First-principles data

| Compound | Functional | Minimum atom–atom distance between film and substrate [Å] | Interface dipole barrier [eV] |
|---|---|---|---|
| P63/mmc Tb(10-11) on Pnma GeS(100) | r²SCAN+rVV10 | 2.74 | -0.813 |
| LaZn(100) on top of Ag₂SiO₃(001) | r²SCAN+rVV10 | 2.29 | -1.16 |